{"formula": "TiO2", "sg": "P41212", "case": "at 4.5 GPa", "xc": "MS2", "remark": "doubtful: it includes the strain energy of another functional's geometry", "relative enthalpy ΔH vs. the Fd-3m polymorph [meV per atom]": -196.3}